Computed values

With r²SCAN shifted to the HSE06 gap, we obtain for gamma-disodium tetraborate a refractive index in the long-wavelength limit of 1.54, an electronic part of the relative permittivity (εel) of 2.38, a RI at 589 nm of 1.55, a long-wavelength birefringence of 0.043, a birefringence at a wavelength of 589 nm of 0.044 and an Abbe coefficient of 83. In experiments on Na2B4O7 (amorphous), the refractive index is 1.5147 (at 589 nm, fused borax glass).
With DFT-r2SCAN, we obtain for Pd2ThGe2 (space group I4/mmm, No. 139) an electric field gradient (EFG) Vzz at thorium nuclei of -2.20 ×10²¹ V/m², an asymmetry parameter of the electric field gradient at Th of 0.00, a magnitude of CQ(Th) of 166 MHz, a highest NQR transition frequency for Th of 49.7 MHz, an electric field gradient (EFG) Vzz at palladium nuclei of 0.64 ×10²¹ V/m² and an asymmetry parameter of the electric field gradient at Pd of 0.00.
Calculations on In3Ag2RhLa3 (space group P-62m, No. 189) with DFT-r2SCAN yield a second-order elastic constant C11 of 90.0 GPa, a second-order elastic constant C12 of 49.7 GPa, a second-order elastic constant C13 of 57.9 GPa, a second-order elastic constant C33 of 94.1 GPa and a second-order elastic constant C44 of 28.5 GPa.
With DFT-r2SCAN, we obtain for Sc6SiAs2Se3 (space group C2/m, No. 12) a σ_abs/V for a small spherical nanoparticle in water at λ = 400–700 nm of 15 μm²/μm³ and a σ_abs/V for a small spherical nanoparticle in water at λ = 700–1350 nm of 9.8 μm²/μm³.
Calculations on Mn2MgSb4O12 (space group P1, No. 1) with r²SCAN+U yield a number of 2p electrons per oxygen atom in filled states of 5.1 and a centre of gravity of the occupied O 2p states with respect to the top of the valence band of -3.95 eV.
With DFT-r2SCAN, we obtain for Ga12MnY4 (space group Im-3m, No. 229) an atomic volume of 18.6 Å³ per atom.
Calculations on Li3Hg2PtO6 (space group C2/m) with DFT-r2SCAN yield a magnetization M of 0.00 μ_B/atom.
Calculations on CuSnP2O8 (space group P21/m, No. 11) with DFT-r2SCAN yield a second-order elastic constant C44 of 45.5 GPa, a second-order elastic constant C55 of 38.6 GPa, a second-order elastic constant C66 of 20.5 GPa, a second-order elastic constant C15 of 5.4 GPa, a second-order elastic constant C25 of 6.2 GPa and a second-order elastic constant C35 of 20.0 GPa.
Calculations on Li2Tl3InBr6 (space group C2/m) with r²SCAN+rVV10 yield a computed Eg of 1.88 eV.
Calculations on WCrPt6 (space group P4/mmm) with DFT-r2SCAN yield an avg. Bader charge (W) of 1.44 e, an avg. Bader charge (Cr) of 1.10 e and an avg. Bader charge (Pt) of -0.42 e.
Calculations on Sn2AgMgCa (space group I-4m2, No. 119) with DFT-r2SCAN yield a σ_abs/V for a small spherical nanoparticle in water at λ = 400–700 nm of 13 μm²/μm³ and a σ_abs/V for a small spherical nanoparticle in water at λ = 700–1350 nm of 8.8 μm²/μm³.
With DFT-r2SCAN, we obtain for Zr3C2 (space group P-3m1, No. 164) an avg. Bader charge (Zr) of 1.45 e and an avg. Bader charge (C) of -2.17 e.